Calculated properties

crystal, case, theory, charge of the central Ge in Knizia's intrinsic atomic orbital scheme [e], IAO charge on the leaving Si [e]
"TS3 for Ge-Si bond rupture by H2O with H3PO4 assistance in GeH(SiH3)(OH)-SiH3, a cluster representing SiGe, in water", "3 further explicit waters, etchant at 1 mol/L, direct path with no adduct; at this point: 2 H transfers", ωB97M-V/SMD//B3LYP-D4, 0.98, -0.27